Calculated properties

formula; symmetry; case; method; remark; isotropic ²⁹Si hyperfine coupling a [MHz]; axial ²⁹Si hyperfine coupling b (A∥ = a + 2b) [MHz]
4H-SiC; -; Mg_Si–B_C complex, 4H polytype, charge 0, spin 1/2, on the hexagonal site of Si and the quasi-cubic site of C, about C1 symmetry, nucleus: Si with 4 C at 1.86 to 1.89 Å, 1.86 Å from the atom with the most spin, the lower in isotropic coupling's size of 2 such; DD-PBE0 on HSE06 geometries; "this charge is never the stable one; the isotropic part lacks core polarization"; 21.7; 0.38
diamond cubic Si; Fd-3m; S_Si–Au_Si complex, charge 0, spin 1/2, about Cs symmetry, nucleus: Si with 3 Si at 2.32 to 2.36 Å and 1 Au at 2.38 Å, 2.38 Å from the atom with the most spin, mean of 2 alike; DD-PBE0 on HSE06 geometries; the isotropic part lacks core polarization; -98.5; -20.0
α-quartz SiO2; P3221; S on O's site next to a vacancy of Si, charge -1, spin 1/2, about C1 symmetry, nucleus: Si with 4 O at 1.58 to 1.65 Å, 3.23 Å from the atom with the most spin; DFT-HSE06; "this charge is never the stable one; the isotropic part lacks core polarization"; 0.92; -2.79
beta-Si3N4; -; Ti_Si–P_Si complex, charge 0, spin 1/2, about C1 symmetry, nucleus: Si with 4 N at 1.73 to 1.74 Å, 4.59 Å from the atom with the most spin; DFT-HSE06; the isotropic part lacks core polarization; -8.70; -0.67